Crystal	Symmetry	Case	Theory	Remark	Result
gaseous MoO(CH3O)2Cl2	-	-	ωB97X-D3(BJ)	-	dipole moment 2.80 D
zinc selenide	-	point defect Ag(Zn), charge -1, atom: Se with 3 Zn at 2.40 Å and 1 Ag at 2.59 Å, 2.6 Å from the defect	r2SCAN	-	ground-state partial charge on selenium from Bader analysis -0.76 e; Δq_Bader(Se) relative to the pristine bulk 0.04 e
Co(CO)4 adsorbed on Si-terminated CoSi2(111) precovered with 8.1 H per nm²	-	A = 1.12 nm²	rev-vdW-DF2	the layer has a lower arrangement that the search missed	longest C–O bond in the adsorbed species 1.27 Å
aluminum	Fm-3m	substitutional-interstitial W-N pair (W on the Al site), 108-site supercell, pair separation 4.29 Å, 1 common host neighbor, N coordinated by 4 Al	RPBE on rescaled r²SCAN geometries	not checked against measurements; the interaction reaches far, so further shells and periodic images may matter; may not be converged with the k-mesh	E_bind (> 0 attractive, < 0 repulsive) 0.097 eV
low-cristobalite SiO2(101) (single-silanol coverage: 4.9 nm⁻²)	-	band of the torsion of SH bonded to Mo (mixed with the Mo-S stretch of SH bonded to Mo; one mode per cell) at the reacting site after the step O-MoOCl3* + H2S → O-MoOCl2(SH)* + HCl (earlier: MoOCl4 binds at O-H and loses Cl as HCl), simulation cell of 1.6 nm²	r²SCAN+rVV10	such values missed their lab check in r2SCAN+rVV10; the product may have lower forms; less sure, as it couples to atoms that were held	harmonic frequency ω 416 cm-1
perovskite SrTiO3 with 6 Ba for Sr and 6 Zr for Ti in 8 formula units	-	one quasi-random cell, stress-free, space group Cm, pseudocubic axes a ≤ b ≤ c	PBEsol on r²SCAN+rVV10 geometries	not checked against measurements	average BEC of Zr along a 6.26 e; mean Zr BEC along b 6.26 e; Born effective charge along c averaged over all Zr ions 6.08 e; average BEC of Ti along a 6.12 e; mean Ti BEC along b 6.12 e; Born effective charge along c averaged over all Ti ions 5.11 e
bare Ge(100), with buckled dimers (p(2×2))	-	Al atom (bonded to 2 C and Cl, and to Ge of the surface) of intact adsorbed AlMe2Cl, coverage 0.78 per nm²	HSE06 ΔSCF on r²SCAN+rVV10 geometries	not checked against measurements; at best metastable, as a reacted form is lower	Al 2p3/2 XPS chemical shift vs. gas-phase Al(CH3)2Cl (its Al bonded to 2 C and Cl) -2.83 eV
carbon	Fd-3m	point defect Y(C), charge +2, spin 3/2, about C3v symmetry, nucleus: C with 4 C at 1.52 to 1.55 Å, 2.17 Å from the atom with the most spin, mean of 6 alike	HSE06	the ground state is unsure	¹³C Fermi contact term a 11.9 MHz; axial component b of the carbon-13 hyperfine tensor (A∥ = a + 2b) 2.00 MHz; Voronoi spin population of the atom 0.045 electrons; site-projected net spin of s character (PAW sphere) 0.006 electrons; p contribution to the site's PAW-sphere spin magnetisation 0.026 electrons